Within GGA-PBEsol, the solute Ru on the (111) surface of Cu [Fm-3m] (unreconstructed, with the A step (close-packed, with a square microfacet), on the vicinal (557) surface with terraces 12.4 Å wide, one Ru per 7.6 Å of step, with Ru in place of a step-edge Cu atom) is found to have a vertical distance above the unrelaxed step edge of -0.11 Å, an in-plane offset Δx from the unrelaxed step edge in the step-down direction of -0.06 Å and a minimum Ru-Cu distance of 2.48 Å.

Within GGA-PBEsol, an atomic S adsorbate on the (111)-oriented surface of Ag (metallic silver) [No. 225] (non-reconstructed (332) vicinal, 13.2 Å terraces separated by close-packed type-B steps with triangular microfacets, S at the step in 2-fold coordination with edge Ag, S–S spacing 8.6 Å along the step) is found to have a vertical distance above the unrelaxed step edge of 1.42 Å, an in-plane offset Δx from the unrelaxed step edge in the step-down direction of 0.81 Å and a minimum S-Ag distance of 2.31 Å.

Within GGA-PBEsol, the solute Au on the (0001) surface of Ru [P63/mmc] (unreconstructed, with the A step (close-packed, with a square microfacet), on the vicinal (01-19) surface with terraces 10.5 Å wide on average, between A and B steps in turn, one Au per 8.1 Å of step, with Au in place of a step-edge Ru atom) is found to have a vertical distance above the unrelaxed step edge of 0.13 Å, an in-plane offset Δx from the unrelaxed step edge in the step-down direction of -0.01 Å and a minimum Au-Ru distance of 2.75 Å.

Within GGA-PBEsol, an atomic O adsorbate on the (111)-oriented surface of Rh (elemental rhodium) [No. 225] (non-reconstructed (332) vicinal, 12.3 Å terraces separated by close-packed type-B steps with triangular microfacets, O at the step in 2-fold coordination with edge Rh, O–O spacing 8.0 Å along the step) is found to have a vertical distance above the unrelaxed step edge of 1.05 Å, an in-plane offset Δx from the unrelaxed step edge in the step-down direction of 0.53 Å and a minimum O-Rh distance of 1.86 Å.

The solute Cd on the (100) surface of Ni [Fm-3m] (unreconstructed, with the step along [011], on the vicinal (9 -1 1) surface with terraces 11.0 Å wide, one Cd per 7.3 Å of step, with Cd in place of a step-edge Ni atom) was studied in GGA-PBEsol, where its vertical distance above the unrelaxed step edge equals 0.39 Å, its in-plane offset Δx from the unrelaxed step edge in the step-down direction equals 0.10 Å and its minimum Cd-Ni distance equals 2.57 Å.

The solute element Mn at the (110)-oriented free surface of Mo (molybdenum) [No. 229] ((5 4 1̄) vicinal slab, no reconstruction, steps ∥ [11̄1], terraces 11.5 Å across, 1 Mn/8.1 Å of step, Mn-for-Mo substitution in the surface layer at the step foot) was studied in GGA-PBEsol, where its vertical distance above the unrelaxed step edge equals -2.26 Å, its in-plane offset Δx from the unrelaxed step edge in the step-down direction equals 1.29 Å and its minimum Mn-Mo distance equals 2.59 Å.